DFT-r2SCAN gives the (010) surface of CdGeAsP in I212121 a surface energy of 0.73 J/m2.
DFT-r2SCAN gives L12 AlCu<sub>3</sub> (111) in Pm-3m a surface energy of 1.47 J/m2.